antifluorite disodium sulfide [Fm3̄m], +1% biaxial strain in the (001) plane; DFT-PBEsol; K0: 28 GPa; vs lab value: unstrained Na2S (antifluorite, Fm-3m): bulk modulus = 49.4 GPa (isothermal, literature value used as model input)
hexagonal MgSrSi [P6̄m2]; PET-MAD-S 1.6 (machine-learned potential); K0: 37 GPa